First-principles data

cubic SrF<sub>2</sub>(111) deposited on orthorhombic LaOS(111), coincidence cell 2 | r²SCAN+rVV10 | W<sub>sep</sub>: 0.487 J m⁻² | shortest interatomic distance across the interface: 2.65 Å | interfacial dipole energy: -0.0937 eV
cubic NaBr(110) deposited on α-Nd<sub>2</sub>S<sub>3</sub>(101), coincidence cell 2 | r²SCAN+rVV10 | W<sub>sep</sub>: 0.532 J m⁻² | shortest interatomic distance across the interface: 2.79 Å | interfacial dipole energy: -0.772 eV
rock-salt CdO(100) deposited on TiO<sub>2</sub>(100) [P4<sub>2</sub>/mnm] | r²SCAN+rVV10 | W<sub>sep</sub>: 0.763 J m⁻² | shortest interatomic distance across the interface: 1.74 Å | interfacial dipole energy: -1.74 eV
Hf(0001) deposited on MgO(001) (rock salt structure) | r²SCAN+rVV10 (remark: this method failed a lab check: a work of adhesion's change between two substrates) | W<sub>sep</sub>: 1.17 J m⁻² | W<sub>adh</sub> (upper limit 2 × metal surface energy): 1.17 J m⁻² | wetting angle θ: 117 deg
cubic Ir(100) deposited on cubic TiW(100) [bcc (100)], coincidence cell 3 | r²SCAN+rVV10 | W<sub>sep</sub>: 6.70 J m⁻² | shortest interatomic distance across the interface: 2.43 Å | work function of the film minus that of the substrate: 1.87 eV
α-Ga(100) deposited on hexagonal BN(0001), coincidence cell 2 | r²SCAN+rVV10 (remark: this method failed a lab check: work of separation) | W<sub>sep</sub>: 0.360 J m⁻²
fcc Pd(110) deposited on tetragonal Mo<sub>5</sub>Ge<sub>3</sub>(110), coincidence cell 3 | r²SCAN+rVV10 | W<sub>sep</sub>: 4.15 J m⁻² | shortest interatomic distance across the interface: 2.37 Å | work function of the film minus that of the substrate: -0.0913 eV
rhombohedral CdCl<sub>2</sub>(0001) deposited on trigonal Pr<sub>2</sub>O<sub>3</sub>(0001) | r²SCAN+rVV10 | W<sub>sep</sub>: 0.389 J m⁻² | shortest interatomic distance across the interface: 3.23 Å | interfacial dipole energy: -0.295 eV
Pm-3m KMgF3(110) on Fm-3m SrF2(110), fit 2 | r²SCAN+rVV10 | W<sub>sep</sub>: 0.645 J m⁻² | shortest interatomic distance across the interface: 2.39 Å | interfacial dipole energy: 1.56 eV
tetragonal TmOI(001) deposited on cubic SrTiO<sub>3</sub>(100) | r²SCAN+rVV10 | W<sub>sep</sub>: 0.408 J m⁻² | shortest interatomic distance across the interface: 3.19 Å | interfacial dipole energy: -0.884 eV
fcc Ag(100) deposited on tetragonal SnF<sub>4</sub>(001) | r²SCAN+rVV10 (remark: this method failed a lab check: work of separation) | W<sub>sep</sub>: 0.557 J m⁻²
orthorhombic SrH<sub>2</sub>(011) deposited on rhombohedral Cs<sub>2</sub>O(10-14) | r²SCAN+rVV10 | W<sub>sep</sub>: 0.598 J m⁻² | shortest interatomic distance across the interface: 2.30 Å | interfacial dipole energy: 1.99 eV